DFT results

- Cr3Ir (Pm-3n), Ru substituting for Cr, 1 in 24: MS-B86bl (remark: doubtful: it includes the strain energy of another functional's geometry) energy of substitution 0.07 eV
- Al5In3N8 (Cm), Pb_Al defect (site 4 of 5), 1 in 10: rSCAN (remark: doubtful: the moment doesn't fit the electron count, so bands are partly filled on this k-mesh) total magnetic moment per cell 0.889 μ_B, largest local spin magnetic moment μ_spin 0.192 μ_B
- VNi2PO7 (Cm), Au_Ni defect, 1 in 6: r2SCAN-L total magnetic moment per cell 9 μ_B, largest local spin magnetic moment μ_spin 1.649 μ_B
- Ti3Zr3GeSi2 (P-62m): DFT-HSE06 (remark: doubtful: it includes the strain energy of another functional's geometry) formation enthalpy -0.85 eV atom⁻¹
- AgNi3Ca2Sb4 (P-4m2): DFT (LDA) density of states N(E) averaged over approximately E_F ± 0.4 eV 0.478 states/eV per atom
- Pd2Te2SeS (P21), (100) surface, 18.3 Å film: DFT (LDA) density of states N(E) averaged over approximately E_F ± 0.2 eV 0.342 states/eV per atom
- CuAg (001) surface (Cmmm), 9.6 Å film: DFT-r2SCAN ⟨d_NN⟩ 2.548 Å, distance between the top and bottom atomic planes of the slab 8.459 Å, minimum nearest-neighbour distance 2.372 Å
- NiY2Ge3 (P6/mmm), Pt_Ni defect, 1 in 4: SCAN+rVV10 (remark: doubtful: it includes the strain energy of another functional's geometry) energy of substitution -1.11 eV
- CeBaN2 (11-20) surface (P6_3/mmc), 3.6 Å film: HISS calculated minimum direct band gap 1.449 eV
- Ge3Si3N8 (P3), neutral V_Ge defect (site 1 of 2), 28-atom cell: DFT-r2SCAN (remark: doubtful) largest local spin magnetic moment μ_spin 0.685 μ_B
- Al4YMg, film with its surfaces parallel to the (100) planes, about 9 Å thick ({11-20} on the underlying hexagonal axes), with Zn for the outermost Mg: DFT-HSE06 calculated band gap 0.00 eV
- NiFe5Mn (R3m), Co_Fe defect (site 4 of 5), 20% Co: DFT-r2SCAN density of states N(E) averaged over approximately E_F ± 0.4 eV 0.799 states/eV per atom, near-E_F spin polarization -60.37 %, total magnetic moment per cell 17.2 μ_B, largest local spin magnetic moment μ_spin 3.380 μ_B
- Al3Li2NiY3 (P-62m): optPBE-vdW density of states N(E) averaged over approximately E_F ± 0.4 eV 0.825 states/eV per atom
- Ti3Hf3Ge2Si (P31m), neutral Hf_Ti defect, 27-atom cell: DFT-r2SCAN mean radial shift ⟨Δr⟩ of the defect's first neighbours (negative if inward) 0.027 Å, largest displacement magnitude among host-lattice atoms 0.059 Å
- Pd6HfSc (P4/mmm): DFT (LDA) (remark: doubtful: the average over energy may be far from the value at the Fermi level itself, and can even change the other way) density of states N(E) averaged over approximately E_F ± 0.4 eV 0.346 states/eV per atom
- ZrHgS2 (R-3m), (11-20) surface, 5.4 Å film: DFT-r2SCAN conduction band minimum below the vacuum level 4.58 eV
- Cd2Cu2Cs2SeS3 (Cm): PET-OMAD-S (machine-learned potential) highest Γ-point phonon frequency of the simulation cell 390.4 cm⁻¹
- BaLi2SiSTeSe2 (Cm): DFT (LDA) formation enthalpy -1.22 eV atom⁻¹
- beta-ThNa2F6: PET-MAD-S 1.6+D3(BJ) (machine-learned potential) average volume per atom 12.8 Å3/atom
- FeRh2Al8 (Immm), (001) surface, 5.3 Å film: DFT-r2SCAN (remark: not the ground state) surface energy per unit area 1.83 J/m^2
- PdCs3H5 (P4/mbm), neutral V_Cs defect (10-fold site), 36-atom cell: r2SCAN50 (remark: doubtful) total magnetic moment per cell 1 μ_B
- BaPt2GeBi (P2_1/m): PET-MAD-S 1.6 (machine-learned potential) shear modulus (VRH average) 23.65 GPa, E_VRH 64.49 GPa, ν_H 0.364, longitudinal wave velocity of the polycrystalline aggregate 3.109 km s⁻¹, aggregate shear-wave velocity V_S 1.439 km s⁻¹, Debye temperature from elastic constants 168.4 K
- MoKCs2F6 (Fm-3m): r2SCAN+D3(BJ)-ATM largest local spin magnetic moment μ_spin 1.968 μ_B
- Zn3AuCa (100) surface (I4mm), 8.1 Å film: WC (remark: doubtful: it includes the strain energy of another functional's geometry) surface energy per unit area 1.25 J/m^2